We ran BEEF-vdW on MoWLa₂C₃ (010) [No. 8] (slab thickness = 8.5 Å) and found that its work function Φ is 3.21 eV.
We ran PBEsol+SOC on thortveitite-type manganese(II) diarsenate (110) (slab thickness = 10.4 Å) (remark: not the ground state) and found that its largest atomic spin magnetic moment is 4.502 Bohr magnetons and its magnitude of the largest atomic orbital magnetic moment is 0.001 Bohr magnetons.
When V₄N₂PAs (112̄0) [No. 187] (slab thickness = 6.0 Å) is calculated with r²SCAN+SOC, the work function Φ is 4.59 eV.
We ran MS1 on a neutral Pb-on-La antisite in La2PbI2 [P-3m1] (35-atom cell, from the pure elements) (remark: doubtful: it includes the strain energy of another functional's geometry) and found that its formation energy is 2.41 eV.
When La₂Si₂O₇ (lanthanum pyrosilicate) [No. 12] is calculated with PBEsol, the effective mass of electrons is 0.61 m0.
We ran BLYP on ZnMg₂Si (010) [No. 38] (slab thickness = 5.8 Å) and found that its work function Φ is 3.71 eV.
When substitutional W on the Co site (W_Co) in A15 CoV₃ (1/8 substitution) is calculated with vdW-DF3-opt2, the D(E) averaged from about 0.4 eV below to about 0.4 eV above E_F is 1.014 states/eV per atom.
We ran PBEsol on a neutral As vacancy (site 1 of 7) in InGa5AlAs7 [R3m] (42-atom cell, from the pure elements) (remark: doubtful: the cells may differ in a second way, such as a distortion that only some of them made, so their differences needn't come from the stated change) and found that its formation energy is 3.06 eV.
When InAg₂Mg₈ (010) [No. 44] (slab thickness = 14.2 Å) is calculated with MACE-MPA-0 (machine-learned potential), the surface energy σ is 0.67 J m⁻².
When substitutional Ge on the Al site (GeAl) (site 2 of 4) in Al₄In₂As₅Sb [No. 156] (1/16 substitution) is calculated with HSE06 (remark: doubtful: it includes the strain energy of another functional's geometry), the energy of substitution is 1.85 eV.
We ran rVV10 on substitutional Ta on the Zr site (TaZr) (next to 6 Te) in Zr₃Se₂Te₄ [No. 164] (1/12 substitution) and found that its energy of substitution is 1.79 eV.
When La4Cs4Se3STe4 [R3m] is calculated with PET-OMAD-S (machine-learned potential), the Debye temperature derived from elastic moduli is 158.7 K.
We ran PET-MAD-S 1.6 (machine-learned potential) on Mo₆W [No. 139] and found that its C44 is 101.3 GPa, its VRH Poisson's ratio is 0.267, its aggregate compressional wave velocity V_P is 5.324 km/s, its polycrystalline shear wave velocity is 3.004 km/s and its Debye temperature derived from elastic moduli is 396.1 K.
When a neutral In-site vacancy (VIn) in In₂AuBaGe [No. 107] (25-atom supercell, elemental reference states) is calculated with PET-OMat-S (machine-learned potential), the formation energy is 0.91 eV.
We ran HSE03 on CuNiTe (001) [No. 129] (slab thickness = 11.5 Å) and found that its work function Φ is 4.42 eV.
When BaLi₂SiSSe₃ [No. 8] is calculated with evGW0@PBEsol, the calculated width of the largest electronic gap close to E_F is 3.427 eV and the calculated HOMO-LUMO energy gap ΔE_HL is 3.427 eV.